DFT results

AlCoIrTi (space group F-43m, No. 216), Pt$_\text{Ir}$ defect, sublattice concentration 1/8 / PBEsol (remark: doubtful: the average over energy may be far from the value at the Fermi level itself, and can even change the other way) / spin polarisation near the Fermi level: 28.18 %
Re$_2$ZnO$_8$ (space group P-3m1, No. 164) / rev-vdW-DF2 (remark: doubtful) / hole mass (harmonic mean over directions): 2.491 m_e
SrCaCr2O8 (space group I-4m2), neutral Cr vacancy (site 2 of 2), 36-atom cell, from the pure elements / vdW-DF-cx (remark: doubtful: it includes the strain energy of another functional's geometry) / formation energy: 14.98 eV
Ca$_3$BaGe$_2$(110) slab (space group Pmc2$_1$, No. 26), 8.6 Å thick film / HISS+SOC (remark: doubtful: it includes the strain energy of another functional's geometry) / surface energy: 0.66 J/m²